Simulation summary

ωB97X-D3(BJ) predicts that the gas-phase protolysis TaH2I3 + H2 → TaH3I2 + HI has a Ta–I bond distance (reacting bond, first reactant) of 2.60 Å, a Mayer bond order of the reacting Ta-I bond in the first reactant of 1.28, a first reactant's Hirshfeld charge on tantalum of 0.38 e, a H-H bond length (reacting bond, second reactant) of 0.76 Å and a bond order (Mayer) of the second reactant's H-H bond involved in the reaction of 1.00.